Compound & Case & Theory & Remark & Vacuum level (VL) shift due to the adsorbate, referenced to the adsorbate-free surface [eV] \\
\hline
a-SiO₂ (4.1 Si-CH₃/nm²) & intact adsorbed HfI4, 0.69 nm⁻² coverage & r²SCAN on r²SCAN+rVV10 geometries & one small patch, and a learned potential made the glass; at best metastable, as a reacted form is lower & 1.13 \\